Computed values

According to hybrid DFT (HSE06), a complex of Al at a substitutional site and an interstitial Co atom in diamond cubic Si (charge 0, spin 1, about C3v symmetry, nucleus: Si with 4 Si at 2.34 to 2.39 Å and 1 Co at 2.47 Å, 2.47 Å from the atom with the most spin, mean of 3 alike) (remark: the isotropic part lacks core polarization) has an isotropic ²⁹Si hyperfine coupling a of -5.62 MHz and an axial ²⁹Si hyperfine coupling b (A∥ = a + 2b) of 0.67 MHz.